First-principles data

Sc2Ru2Ga (space group P4/mbm) was studied in DFT (r2SCAN), where its quadrupole coupling size (Ru) equals 82.2 MHz, its highest NQR line (Ru) equals 23.4 MHz, its field gradient Vzz (Ga) equals 13.4 ×10²¹ V/m², its field gradient's asymmetry (Ga) equals 0.00, its quadrupole coupling size (Ga) equals 55.5 MHz and its highest NQR line (Ga) equals 27.7 MHz.

Within DFT (r2SCAN), HfTiSi4 (space group Amm2) is found to have a quadrupole coupling size (Ti) of 4.63 MHz and a highest NQR line (Ti) of 0.974 MHz.

NaLiGa2Si4O12 (space group C2) was studied in DFT (r2SCAN), where its quadrupole coupling size (Li) equals 0.082 MHz and its highest NQR line (Li) equals 0.042 MHz.

Within r2SCAN+U, Cs2NpI4Cl2 (space group C2/m) is found to have a quadrupole coupling size (I) of 300 MHz, a highest NQR line (I) of 87.6 MHz, a field gradient Vzz (Cl) of 4.72 ×10²¹ V/m², a field gradient's asymmetry (Cl) of 0.44, a quadrupole coupling size (Cl) of 9.31 MHz and a highest NQR line (Cl) of 4.81 MHz.

Within r2SCAN+U+rVV10, Al2TiBr8 (space group Pnnm) is found to have a quadrupole coupling size (Ti) of 31.5 MHz and a highest NQR line (Ti) of 6.55 MHz.

Within DFT (r2SCAN), BaMg2FeH8 (space group P-3m1) is found to have a quadrupole coupling size (Mg) of 2.05 MHz, a highest NQR line (Mg) of 0.615 MHz, a field gradient Vzz (Fe) of -0.57 ×10²¹ V/m² and a field gradient's asymmetry (Fe) of 0.00.

Within r2SCAN+rVV10, Cs2TaCl4F2 (space group C2/m) is found to have a quadrupole coupling size (Ta) of 1228 MHz, a highest NQR line (Ta) of 263 MHz, a field gradient Vzz (F) of 2.08 ×10²¹ V/m² and a field gradient's asymmetry (F) of 0.13.

CsRbZrO3 (space group C2/c) was studied in DFT (r2SCAN), where its quadrupole coupling size (Rb) equals 17.4 MHz, its highest NQR line (Rb) equals 9.68 MHz, its field gradient Vzz (Zr) equals -5.42 ×10²¹ V/m², its field gradient's asymmetry (Zr) equals 0.18, its quadrupole coupling size (Zr) equals 23.1 MHz and its highest NQR line (Zr) equals 6.88 MHz.